Calculated properties

Within LAK on r2SCAN geometries, an In atom (bonded to 4 O and 1 H; to 5 O without the defect; 1.96 Å from the defect) at interstitial H (charge -1; as H on metal; nearest metals Ga at 1.6 Å, In at 2.0 Å, Zn at 3.0 Å, Ga at 3.1 Å and In at 3.5 Å) in amorphous In-Ga-Zn oxide (In:Ga:Zn = 2:3:1) (remark: such values missed their lab check, which had only other elements; a learned potential made the glass; usually not the lowest form at this charge; includes a lasting rearrangement of the glass) is found to have a ¹¹⁵In quadrupolar coupling constant C_Q of 249 MHz.
Within r²SCAN, an In atom (bonded to 5 O; to 6 O without the defect; 3.08 Å from the defect) at interstitial H (charge -1; as H on metal; nearest metals Zn at 1.6 Å, Ga at 1.8 Å, In at 2.8 Å, In at 3.1 Å and In at 3.3 Å) in amorphous In-Ga-Zn oxide (In:Ga:Zn = 2:1:2) (remark: such values missed their lab check, which had only other elements; a learned potential made the glass; usually not the lowest form at this charge) is found to have a ¹¹⁵In quadrupolar coupling constant C_Q of 225 MHz and an EFG asymmetry parameter η of 0.82.
Within LAK on r2SCAN geometries, an In atom (with a share of the trapped electrons; neighbours O at 2.03, 2.10 and 2.21 Å; nearest metal In at 2.71 Å; 3.85 Å from the defect) at interstitial H (charge -1; as a hydroxyl; nearest metals Zn at 2.4 Å, Zn at 2.7 Å, In at 2.7 Å, In at 2.9 Å and In at 2.9 Å) in amorphous indium gallium zinc oxide with an atomic ratio of In:Ga:Zn = 3:1:1 (remark: such values missed their lab check, which had only other elements; a learned potential made the glass; metals trap two of the electrons, and in HSE06 such forms are almost never as stable as charge +1; includes a lasting rearrangement of the glass) is found to have a ¹¹⁵In quadrupolar coupling constant C_Q of 277 MHz and an EFG asymmetry parameter η of 0.77.
An In atom (bonded to 6 O; to 5 O without the defect; 3.97 Å from the defect) at an O vacancy (charge 0; the missing O was bonded to 2 In, 1 Ga and 1 Zn; nearest metals Ga at 2.2 Å, Zn at 2.2 Å, In at 2.3 Å, In at 2.6 Å and In at 3.0 Å) in amorphous indium gallium zinc oxide with an atomic ratio of In:Ga:Zn = 2:1:1 was studied in HSE06 on r2SCAN geometries (remark: such values missed their lab check, which had only other elements; a learned potential made the glass; includes a lasting rearrangement of the glass), where its ¹¹⁵In quadrupolar coupling constant C_Q equals -244 MHz.
An In atom (with a share of the trapped electrons; neighbours O at 2.16, 2.19, 2.22 and 2.28 Å; nearest metal In at 2.95 Å; 2.94 Å from the defect) at interstitial H (charge -1; as a hydroxyl; nearest metals In at 2.4 Å, In at 2.5 Å, In at 2.7 Å, In at 2.9 Å and Ga at 3.2 Å) in amorphous indium gallium zinc oxide with an atomic ratio of In:Ga:Zn = 10:1:1 was studied in HSE06 on r2SCAN geometries (remark: such values missed their lab check, which had only other elements; a learned potential made the glass; it may ionize in a larger cell; metals trap two of the electrons, and in HSE06 such forms are almost never as stable as charge +1; includes a lasting rearrangement of the glass; the sign means little, as η is near 1), where its ¹¹⁵In quadrupolar coupling constant C_Q equals 98 MHz and its EFG asymmetry parameter η equals 0.84.
Within r²SCAN, an In atom (bonded to 6 O; 3.54 Å from the defect) at an O vacancy (charge +2; the missing O was bonded to 2 In and 1 Ga; nearest metals Ga at 2.1 Å, In at 2.4 Å, In at 2.4 Å, In at 3.5 Å and Ga at 3.7 Å) in amorphous indium gallium zinc oxide with an atomic ratio of In:Ga:Zn = 3:2:1 (remark: such values missed their lab check, which had only other elements; a learned potential made the glass) is found to have a ¹¹⁵In quadrupolar coupling constant C_Q of -222 MHz and an EFG asymmetry parameter η of 0.12.
Within r²SCAN, an In atom (bonded to 6 O; 3.63 Å from the defect) at an O vacancy holding one H (charge +1; as H on metal; the missing O was bonded to 1 In and 2 Ga; nearest metals Ga at 1.7 Å, Ga at 1.8 Å, In at 2.6 Å, Ga at 3.3 Å and In at 3.7 Å) in amorphous InGaO_x (In/Ga = 1/5) (remark: such values missed their lab check, which had only other elements; a learned potential made the glass; the sign means little, as η is near 1) is found to have a ¹¹⁵In quadrupolar coupling constant C_Q of -186 MHz and an EFG asymmetry parameter η of 0.94.
An In atom (bonded to 6 O; 2.62 Å from the defect) at interstitial H (charge -1; as a hydroxyl; nearest metals Ga at 2.3 Å, In at 2.4 Å, Ga at 2.6 Å, In at 2.6 Å and In at 3.4 Å) in amorphous In-Ga oxide (In:Ga = 3:1) was studied in LAK on r2SCAN geometries (remark: such values missed their lab check, which had only other elements; a learned potential made the glass; it may ionize in a larger cell; metals trap two of the electrons, and in HSE06 such forms are almost never as stable as charge +1), where its ¹¹⁵In quadrupolar coupling constant C_Q equals 183 MHz.